First-principles data

According to r2SCAN meta-GGA, an In atom (with a share of the trapped electrons; neighbours O at 2.05, 2.22, 2.31, 2.32 and 2.47 Å; nearest metal In at 2.84 Å; 2.14 Å from the defect) at an O vacancy (charge 0; the missing O was bonded to 3 In and 1 Zn; nearest metals In at 1.3 Å, In at 2.1 Å, Zn at 2.2 Å, In at 2.9 Å and Ga at 3.0 Å) in non-crystalline InGaZnO₄ (remark: a learned potential made the glass) has a s-electron gain inside the atomic sphere vs. the same atom with no defect of 0.09.